First-principles data

- H_i defect in amorphous In-Ga-Zn oxide, cation ratio In:Ga:Zn = 1:2:1, number of atoms: 171, sample index: 4, Fermi level: CBM, reference: ½H₂: r2SCAN (remark: a learned potential made the glass; not checked against measurements; includes a lasting rearrangement of the glass) formation energy at the most stable site (charge -1, as a hydroxyl beside two trapped electrons) 0.51 eV
- O-site vacancy in amorphous quaternary In–Ga–Zn–O, In:Ga:Zn = 2:1:3, number of atoms: 162, sample index: 3, Fermi level: CBM, reference: ½O₂: DD-PBE0 (remark: a learned potential made the glass; not checked against measurements) formation energy at the most stable site (charge 0) 2.80 eV
- interstitial H in amorphous In-Zn oxide (In:Zn = 1:2), 156-atom sample no. 1, Fermi level at the conduction band minimum, against ½H2: HSE06 (remark: a learned potential made the glass; not checked against measurements; includes a lasting rearrangement of the glass) formation energy at the most stable site (charge -1, as a hydroxyl beside two trapped electrons) 0.63 eV
- O-site vacancy in 1:5 In:Zn amorphous oxide (cation atomic ratio), number of atoms: 150, sample index: 4, Fermi level: CBM, reference: ½O₂: DD-PBE0 (remark: a learned potential made the glass; not checked against measurements; corrected for the glass's own relaxation) formation energy at the most stable site (charge +2) 2.36 eV, formation energy at the most stable site (charge 0) 2.77 eV
- interstitial H in non-crystalline In-Ga oxide of metal ratio In:Ga = 3:1, number of atoms: 180, sample index: 5, Fermi level: CBM, reference: ½H₂: r2SCAN (remark: a learned potential made the glass; not checked against measurements; the trap may ionise in a larger cell) formation energy at the most stable site (charge -1, as a hydroxyl beside two trapped electrons) 0.43 eV
- H_i defect in amorphous In-Ga-Zn oxide, cation ratio In:Ga:Zn = 3:1:1, number of atoms: 168, sample index: 8, Fermi level: CBM, reference: ½H₂: HISS (remark: a learned potential made the glass; not checked against measurements; the trap may ionise in a larger cell) formation energy at the most stable site (charge -1, as a hydroxyl beside two trapped electrons) 0.08 eV
- H interstitial in low-density amorphous InGaZnO₄ (4.75 g/cm³), number of atoms: 168, sample index: 2, Fermi level: CBM, reference: ½H₂: HSE06 (relaxed in HSE06) (remark: a learned potential made the glass; not checked against measurements; includes a lasting rearrangement of the glass) formation energy at the most stable site (charge -1, as a hydroxyl beside two trapped electrons) -0.71 eV
- an O vacancy in amorphous In-Ga-Zn oxide (In:Ga:Zn = 10:1:1), 177-atom sample no. 3, Fermi level at the conduction band minimum, against ½O2: HSE06 (remark: a learned potential made the glass; not checked against measurements) formation energy at the most stable site (charge 0) 2.28 eV
- O-site vacancy in amorphous quaternary In–Ga–Zn–O, In:Ga:Zn = 4:2:3, number of atoms: 168, sample index: 1, Fermi level: CBM, reference: ½O₂: HSE06 (relaxed in HSE06) (remark: a learned potential made the glass; not checked against measurements; corrected for the glass's own relaxation) formation energy at the most stable site (charge +2) 1.97 eV
- H_i defect in amorphous In-Ga-Zn oxide, cation ratio In:Ga:Zn = 1:3:6, number of atoms: 154, sample index: 3, Fermi level: CBM, reference: ½H₂: DD-PBE0 (remark: a learned potential made the glass; not checked against measurements) formation energy at the most stable site (charge +1) -0.27 eV, formation energy at the most stable site (charge -1, counting only the hydride at -1) -0.06 eV, formation energy at the most stable site (charge -1, as a hydroxyl beside two trapped electrons) 0.06 eV
- interstitial H in amorphous In-Zn oxide (In:Zn = 2:1), 168-atom sample no. 6, Fermi level at the conduction band minimum, against ½H2: HSE06 (remark: a learned potential made the glass; not checked against measurements; includes a lasting rearrangement of the glass) formation energy at the most stable site (charge -1, as a hydroxyl beside two trapped electrons) 0.45 eV
- H_i defect in amorphous In-Ga-Zn oxide, cation ratio In:Ga:Zn = 2:1:2, number of atoms: 161, sample index: 5, Fermi level: CBM, reference: ½H₂: DD-PBE0 (remark: a learned potential made the glass; not checked against measurements; includes a lasting rearrangement of the glass) formation energy at the most stable site (charge -1, as a hydroxyl beside two trapped electrons) 0.09 eV
- O-site vacancy in amorphous quaternary In–Ga–Zn–O, In:Ga:Zn = 5:1:3, number of atoms: 168, sample index: 5, Fermi level: CBM, reference: ½O₂: HISS (remark: a learned potential made the glass; not checked against measurements) formation energy at the most stable site (charge +2) 2.50 eV
- interstitial H in non-crystalline In-Zn oxide of metal ratio In:Zn = 5:1, number of atoms: 174, sample index: 7, Fermi level: CBM, reference: ½H₂: r2SCAN (remark: a learned potential made the glass; not checked against measurements) formation energy at the most stable site (charge +1) -1.65 eV, formation energy at the most stable site (charge -1, counting only the hydride at -1) 1.09 eV
- interstitial H in non-crystalline In-Ga oxide of metal ratio In:Ga = 2:1, number of atoms: 180, sample index: 3, Fermi level: CBM, reference: ½H₂: HSE06 (remark: a learned potential made the glass; not checked against measurements; includes a lasting rearrangement of the glass) formation energy at the most stable site (charge -1, as a hydroxyl beside two trapped electrons) 0.25 eV
- H_i defect in amorphous In-Ga-Zn oxide, cation ratio In:Ga:Zn = 2:1:1, number of atoms: 171, sample index: 6, Fermi level: CBM, reference: ½H₂: HISS (remark: a learned potential made the glass; not checked against measurements) formation energy at the most stable site (charge +1) -0.85 eV, formation energy at the most stable site (charge -1, counting only the hydride at -1) 0.86 eV, formation energy at the most stable site (charge -1, as a hydroxyl beside two trapped electrons) 0.73 eV
- interstitial H in amorphous Ga-Zn oxide (Ga:Zn = 1:1), 162-atom sample no. 6, Fermi level at the conduction band minimum, against ½H2: HISS (remark: a learned potential made the glass; not checked against measurements) formation energy at the most stable site (charge +1) -0.13 eV, formation energy at the most stable site (charge -1, counting only the hydride at -1) 0.03 eV
- H_i defect in amorphous In-Ga-Zn oxide, cation ratio In:Ga:Zn = 3:1:2, number of atoms: 168, sample index: 3, Fermi level: CBM, reference: ½H₂: HSE06 (remark: a learned potential made the glass; not checked against measurements; the trap may ionise in a larger cell) formation energy at the most stable site (charge -1, as a hydroxyl beside two trapped electrons) 0.26 eV
- H_i defect in amorphous In-Ga-Zn oxide, cation ratio In:Ga:Zn = 4:1:1, number of atoms: 174, sample index: 5, Fermi level: CBM, reference: ½H₂: HSE06 (remark: a learned potential made the glass; not checked against measurements; corrected for the glass's own relaxation) formation energy at the most stable site (charge +1) -1.20 eV
- O-site vacancy in amorphous quaternary In–Ga–Zn–O, In:Ga:Zn = 3:2:1, number of atoms: 174, sample index: 2, Fermi level: CBM, reference: ½O₂: HSE06 (remark: a learned potential made the glass; not checked against measurements) formation energy at the most stable site (charge 0) 1.52 eV
- interstitial H in non-crystalline In-Ga oxide of metal ratio In:Ga = 1:5, number of atoms: 180, sample index: 3, Fermi level: CBM, reference: ½H₂: HISS (remark: a learned potential made the glass; not checked against measurements; includes a lasting rearrangement of the glass) formation energy at the most stable site (charge -1, as a hydroxyl beside two trapped electrons) 0.12 eV
- H_i defect in amorphous In-Ga-Zn oxide, cation ratio In:Ga:Zn = 2:3:1, number of atoms: 174, sample index: 1, Fermi level: CBM, reference: ½H₂: DD-PBE0 (remark: a learned potential made the glass; not checked against measurements; includes a lasting rearrangement of the glass) formation energy at the most stable site (charge -1, as a hydroxyl beside two trapped electrons) 0.04 eV
- oxygen vacancy point defect in non-crystalline Ga₂O₃, sample average, EF set to the CBM, μ = ½E(O₂): HISS (remark: a learned potential made the glass; not checked against measurements) formation energy at the most stable site (charge +2) 4.39 eV, formation energy at the most stable site (charge 0) 3.18 eV
- interstitial H in amorphous Ga-Zn oxide (Ga:Zn = 2:1), 168-atom sample no. 7, Fermi level at the conduction band minimum, against ½H2: HSE06 (relaxed in HSE06) (remark: a learned potential made the glass; not checked against measurements; includes a lasting rearrangement of the glass) formation energy at the most stable site (charge -1, as a hydroxyl beside two trapped electrons) 0.00 eV